Simulation summary

With PET-MAD-S 1.6 (machine-learned potential), we obtain for monoclinic Ga₂SbTe₂Se₂ (Cm, no. 8) a formation enthalpy of -0.33 eV per atom. Calculations on tetragonal In₄AuCuSc₆ (I4/mmm, no. 139) with SG4 yield a formation enthalpy of -0.51 eV per atom.